First-principles data

When Hf substituting for Ca (7-fold site) in Ca5Ir3O12 (P-62m) (1 in 10) is calculated with r²SCAN+rVV10 (remark: doubtful: the average over energy may be far from the value at the Fermi level itself, and can even change the other way), the electronic DOS in a window of about ±0.4 eV centered on the Fermi energy is 0.455 states/eV per atom.

We ran MGGAC on Sc<sub>3</sub>SiC (Pm-3m, No. 221) and found that its electronic DOS in a window of about ±0.4 eV centered on the Fermi energy is 0.423 states/eV per atom.

We ran HSE06 on AuCu<sub>2</sub>Zn (F222, No. 22) and found that its electronic DOS in a window of about ±0.4 eV centered on the Fermi energy is 0.236 states/eV per atom.

When a neutral missing Hf atom (V<sub>Hf</sub>) (site 3 of 3) in Hf<sub>6</sub>C<sub>5</sub> (R-3m, No. 166) (33-atom simulation cell) is calculated with HSE06, the electronic DOS in a window of about ±0.4 eV centered on the Fermi energy is 0.264 states/eV per atom.

When Hf<sub>4</sub>CuSi (P4/mcc, No. 124) is calculated with PBEsol, the electronic DOS in a window of about ±0.4 eV centered on the Fermi energy is 0.943 states/eV per atom.

We ran MS0 on WMo<sub>5</sub>Al<sub>2</sub> (P-4m2, No. 115) and found that its electronic DOS in a window of about ±0.4 eV centered on the Fermi energy is 0.427 states/eV per atom.

When Au substituting for Ru in Sc2RuAgC (P4/mmm) (1 in 6) is calculated with HSEsol, the electronic DOS in a window of about ±0.4 eV centered on the Fermi energy is 0.337 states/eV per atom.

When Pt substituting for S (site 2 of 3) in Cu2C3S3 (P-1) (1 in 12) is calculated with LDA, the electronic DOS in a window of about ±0.4 eV centered on the Fermi energy is 0.265 states/eV per atom.

We ran r²SCAN on HfV8Mo2W (P3m1) and found that its electronic DOS in a window of about ±0.4 eV centered on the Fermi energy is 0.706 states/eV per atom and its mixing energy relative to HfV<sub>8</sub>W<sub>3</sub> and HfV<sub>8</sub>Mo<sub>3</sub> in the P3m1 structure is -0.569 meV atom⁻¹.

When a substitutional Ag impurity at the Mg site (Ag<sub>Mg</sub>) in MgRh<sub>2</sub>In (Fm-3m, No. 225) (Ag doping level: 12.5%) is calculated with HSE06, the electronic DOS in a window of about ±0.4 eV centered on the Fermi energy is 0.300 states/eV per atom.

When Mg substituting for Ti in Ti3Sn (Pm-3m) (1 in 24) is calculated with HSE12, the electronic DOS in a window of about ±0.4 eV centered on the Fermi energy is 0.743 states/eV per atom.

When Ti<sub>5</sub>N<sub>2</sub> (P-1, No. 2) is calculated with MS-PBEl, the electronic DOS in a window of about ±0.4 eV centered on the Fermi energy is 0.653 states/eV per atom.

We ran rev-vdW-DF2 on a neutral Bi-on-Sn antisite in Hf4SnC2Bi (P-6m2) (32-atom cell) and found that its electronic DOS in a window of about ±0.4 eV centered on the Fermi energy is 0.420 states/eV per atom.

When a substitutional Cl impurity at the C site (Cl<sub>C</sub>) in La<sub>6</sub>In<sub>2</sub>CO (Fm-3m, No. 225) (1 out of 4) is calculated with r²SCAN, the electronic DOS in a window of about ±0.4 eV centered on the Fermi energy is 0.537 states/eV per atom.

When a neutral missing Ca atom (V<sub>Ca</sub>) (site 1 of 2) in Ca<sub>3</sub>Hf<sub>2</sub>ZrAs<sub>6</sub> (C2/m, No. 12) (36-atom simulation cell) is calculated with MS-PBEl, the electronic DOS in a window of about ±0.4 eV centered on the Fermi energy is 0.220 states/eV per atom.

When a neutral La-on-In antisite (La<sub>In</sub>) in La<sub>3</sub>Rh<sub>2</sub>In<sub>3</sub> (P31m, No. 157) (24-atom simulation cell) is calculated with HSE06, the electronic DOS in a window of about ±0.4 eV centered on the Fermi energy is 0.588 states/eV per atom.

When Ti2Ni-type Hf<sub>2</sub>Rh is calculated with optB88-vdW, the electronic DOS in a window of about ±0.4 eV centered on the Fermi energy is 0.927 states/eV per atom.

When Fe4GaAl3 (Pmmm) is calculated with vdW-DF2, the electronic DOS in a window of about ±0.4 eV centered on the Fermi energy is 1.138 states/eV per atom, the near-E<sub>F</sub> spin polarization is -48.28 % and the largest single-site spin moment (m<sub>max</sub>) is 0.875 μ_B.

We ran SG4 on Ca4RhPd3 (P4/mmm) and found that its electronic DOS in a window of about ±0.4 eV centered on the Fermi energy is 0.402 states/eV per atom.

When a neutral missing C atom (V<sub>C</sub>) in Si<sub>3</sub>CSn<sub>2</sub> (Cm, No. 8) (36-atom simulation cell) is calculated with MS-B86bl, the electronic DOS in a window of about ±0.4 eV centered on the Fermi energy is 0.146 states/eV per atom.

We ran r²SCAN on Nb<sub>4</sub>VRu (Cmmm, No. 65) and found that its electronic DOS in a window of about ±0.4 eV centered on the Fermi energy is 0.828 states/eV per atom and its mixing energy relative to Nb<sub>5</sub>Ru and V<sub>5</sub>Ru in the Cmmm structure is 43.78 meV atom⁻¹.

We ran PBEsol on a neutral missing Cs atom (V<sub>Cs</sub>) in CsNpAgS<sub>3</sub> (Cmcm, No. 63) (36-atom simulation cell) and found that its electronic DOS in a window of about ±0.4 eV centered on the Fermi energy is 0.992 states/eV per atom, its near-E<sub>F</sub> spin polarization is 99.99 %, its net spin magnetisation per cell is 17 μ_B and its largest single-site spin moment (m<sub>max</sub>) is 2.885 μ_B.

When a neutral missing Pt atom (V<sub>Pt</sub>) (4-fold site) in La<sub>2</sub>Pt<sub>3</sub>NiSi<sub>4</sub> (P-4m2, No. 115) (30-atom simulation cell) is calculated with r²SCAN, the electronic DOS in a window of about ±0.4 eV centered on the Fermi energy is 0.488 states/eV per atom.

We ran r²SCAN on a neutral Mo-on-Ta antisite (Mo<sub>Ta</sub>) (site 2 of 4) in Ta<sub>7</sub>Mo (P2/m, No. 10) (32-atom simulation cell) and found that its electronic DOS in a window of about ±0.4 eV centered on the Fermi energy is 1.119 states/eV per atom.